Simulation summary

The recoil ejection of Si(CH3) from the surface of Si(111), with one CH3 on each top Si atom (Si(CH₃) recoiling as a unit along the outward normal, bound to the surface by 3 Si–Si bonds, its Si initially 2.30 Å below the uppermost atom, 1.15 nm² supercell at 0 K) was studied in HSE06 on r2SCAN geometries (remark: the same calculation in r2SCAN missed its lab check on differences between elements' cohesive energies), where its unrelaxed removal energy of neutral Si(CH₃) (all atoms fixed) equals 6.71 eV.